{"formula": "AgCuAl2", "sg": "R3m", "case": "+2% biaxial strain in the (11-20) plane", "xc": "PBE", "strain perpendicular to the (11-20) plane [%]": -1.732}
{"formula": "Li2BiSbF12", "sg": "P-1", "xc": "PBEsol", "frequency of the lowest Γ-point optical mode (negative values denote imaginary frequencies) [cm-1]": 66.44}
{"formula": "Sn3Ge3N8", "sg": "P-6", "case": "+3% biaxial strain in the (0001) plane", "xc": "PBE", "strain perpendicular to the (0001) plane [%]": -1.014}
{"formula": "TiTa2Nb3N6", "sg": "Cm", "xc": "PBEsol", "formation energy per atom [eV atom⁻¹]": -1.33}
{"formula": "scandium gallium yttrium nitride (Sc2GaYN4)", "sg": "Imm2", "xc": "PET-OMat-S (machine-learned potential)", "remark": "without LO-TO splitting", "highest optical phonon frequency at Γ [cm-1]": 638}
{"formula": "intermetallic AgCuIn4", "sg": "I422", "case": "+2% uniaxial strain along [001]", "xc": "PBEsol", "frequency of the lowest Γ-point optical mode (negative values denote imaginary frequencies) [cm-1]": 63.51}
{"formula": "intermetallic CoNiCu", "sg": "Imm2", "case": "+2.4% shear strain between [010] and [100]", "xc": "PBEsol", "calculated bandgap energy [eV]": 0.00}
{"formula": "L10 AuCu", "xc": "PET-OMat-S (machine-learned potential)", "frequency of the lowest Γ-point optical mode (negative values denote imaginary frequencies) [cm-1]": 147.1}
{"formula": "CsKH6GeO6", "sg": "R3", "xc": "PBEsol", "formation energy per atom [eV atom⁻¹]": -1.39}
{"formula": "magnesium copper titanium oxide (MgCu2TiO4)", "sg": "C2/m", "case": "+1% biaxial strain in the (100) plane", "xc": "PET-MAD-S 1.6 (machine-learned potential)", "energy difference ΔE with respect to the unstrained lattice [meV/atom]": 1.585, "direction-averaged in-plane stress σ_ip (positive for tension) [GPa]": 2.222}
{"formula": "lithium ruthenium iridium oxide (Li4RuIrO6)", "sg": "C2", "xc": "SevenNet-l3i5 (machine-learned potential)", "frequency of the lowest Γ-point optical mode (negative values denote imaginary frequencies) [cm-1]": 105.8}
{"formula": "GeCSe4", "sg": "Cc", "xc": "MACE-MPA-0 (machine-learned potential)", "K_0 [GPa]": 13}
{"formula": "NaAlBr4", "sg": "Cmmm", "xc": "PBE+D3(BJ)", "average volume per atom [Å³/atom]": 27.3}
{"formula": "BaSrTi2O6", "sg": "Fm-3m", "case": "-1.5% biaxial strain in the (001) plane", "xc": "MACE-MPA-0+D3(BJ) (machine-learned potential)", "energy difference ΔE with respect to the unstrained lattice [meV/atom]": 6.454, "direction-averaged in-plane stress σ_ip (positive for tension) [GPa]": -5.706}
{"formula": "K3PBr6", "sg": "Fm-3m", "xc": "vdW-DF-cx", "effective mass of electrons [m0]": 0.48}
{"formula": "wurtzite AlSb", "case": "+2.4% biaxial strain in the (0001) plane, other dimensions held", "xc": "PBE", "remark": "doubtful", "average ε_∞": 12.48, "mean long-wavelength refractive index": 3.532, "measured": "unstrained AlSb (F-43m): electronic permittivity = 10.24 (300 K), refractive index = 3.4 (approximate)"}